Calculated properties

ordered Sn₀.₃₇₅Si₀.₆₂₅ [Pm, no. 6] by GFN1-xTB (tight binding) => Debye temperature from elastic constants 302.1 K
LiLaAg₂ [P4/mmm, no. 123] by PW91 => Debye temperature from elastic constants 194.6 K